DFT results

Task: estimate the DFT-PBEsol result for the (100) surface of Cu2Sb-type MnAlGe (space group P4/nmm) (9.6 Å film).
Answer: work function Φ 4.63 eV

Q: What does DFT-PBE give for the (100) surface of KMnP (space group P4/nmm) (7.6 Å film) (remark: not the ground state)?
A: The work function Φ is 3.06 eV.

Task: estimate the DFT-PBE result for a B2 ruthenium monoaluminide(110) slab (8.4 Å thin film).
Answer: work function Φ 4.67 eV

Task: estimate the DFT-PBEsol result for an ordered NiGe0.5Si0.5(010) slab (space group No. 26) (5.6 Å thin film).
Answer: work function Φ 4.52 eV

Q: What does revPBE give for a thin (111)-oriented layer of metallic silver (about 12 Å thick, with gold in place of the outermost silver)?
A: The work function Φ is 4.78 eV.

Q: What does rev-vdW-DF2 give for a 2D sheet of 1T-titanium(IV) selenide (1L) (remark: doubtful)?
A: The work function Φ is 5.48 eV.

Q: What does DFT (r2SCAN) give for a thin (010)-oriented layer of titanium monosilicide (about 7 Å thick, with copper in place of the outermost silicon) (remark: doubtful)?
A: The work function Φ is 4.08 eV.

Q: What does DFT-PBE give for an antifluorite diberyllium boride(110) slab (space group No. 225) (9.7 Å thin film)?
A: The work function Φ is 4.78 eV.

Q: What does DFT-PBE give for a sheet of ReWS4 (space group Pm) (1 layer)?
A: The work function Φ is 4.37 eV.

Q: What does DFT-PBE give for the (0001) surface of SnGe (space group P-6m2) (21.1 Å film, hydrogen-capped)?
A: The work function Φ is 4.31 eV.

Q: What does DFT (LDA) give for a 2D sheet of MoTe4Ti (space group No. 12) (number of layers: 2)?
A: The work function Φ is 5.31 eV.

Task: estimate the rev-vdW-DF2 result for a Hf-for-Sc substitution in a sheet of Ge2S5Sc2 (doped with 25% hafnium) (remark: doubtful).
Answer: work function Φ 5.66 eV

Q: What does DFT (r2SCAN) give for an Al5Ni4Pt(110) slab (space group No. 123) (4.1 Å thin film)?
A: The work function Φ is 4.90 eV.

Q: What does DFT (LDA) give for an Al2Mg(100) slab (space group No. 63) (6.2 Å thin film)?
A: The work function Φ is 3.95 eV.

Q: What does DFT (r2SCAN) give for an ordered Ga0.4Al0.6(010) slab (space group No. 12) (5.9 Å thin film)?
A: The work function Φ is 4.35 eV.

Q: What does DFT-PBEsol give for a CGe2Sn3(11-20) slab (space group No. 156) (6.1 Å thin film)?
A: The work function Φ is 4.47 eV.